Computed values

rhodium (Rh), (110) film, approximately 13 Å thick, with Ni on the outermost Rh sites; PBEsol; magnetic moment 0.12 μ_B/atom